Calculated properties

* C₁₀H₂₂Cl₂CuN₂O₈S₂ [P1̄, no. 2]: r2SCAN+rVV10 mean Bader basin volume (N) 9.8 Å³, mean Bader basin volume (H) 5.7 Å³, mean Bader basin volume (Cu) 10.7 Å³, mean Bader basin volume (C) 8.1 Å³, mean Bader basin volume (O) 16.6 Å³, mean Bader basin volume (S) 19.9 Å³
* TiVCP [P3̄m1, no. 164]: r2SCAN meta-GGA mean Bader basin volume (Ti) 8.6 Å³, mean Bader basin volume (V) 8.3 Å³, mean Bader basin volume (C) 12.1 Å³, mean Bader basin volume (P) 18.0 Å³
* Ru2ZnSi [Fm-3m]: r2SCAN meta-GGA mean Bader basin volume (Ru) 15.4 Å³, mean Bader basin volume (Zn) 9.5 Å³, mean Bader basin volume (Si) 10.6 Å³
* calcium aluminum antimonide Ca₃AlSb₃ [Pnma, no. 62]: r2SCAN+rVV10 mean Bader basin volume (Ca) 15.3 Å³, mean Bader basin volume (Al) 11.1 Å³, mean Bader basin volume (Sb) 49.4 Å³